formula, case, method, remark, log10 of the uptake rate on TiN(100) over that on SiO2 at 250 °C, log10 of the uptake rate on TiN(100) over that on SiO2 at 400 °C, log10 of the uptake rate on TiN(100) over that on SiO2 at 550 °C
bare TiN(100) surface versus an amorphous SiO2 surface with 4.1 OH per nm², "initial uptake of WF6 after the inhibitor acetylacetone (enol) (100 Pa; a layer with a one-molecule gap in each cell wherever it stays), at 10 Pa precursor", transition-state theory on optB88-vdW//r²SCAN+rVV10 (no better than guessing on published processes), "r2SCAN+rVV10 missed its lab check on sticking probabilities; first steps on ideal surfaces, not a film's selectivity; one patch of a glass that a learned potential made; the slab has a lower form; this approach missed its lab check on selectivity; uptake on TiN(100) is rough", 6.3, 6.0, 5.7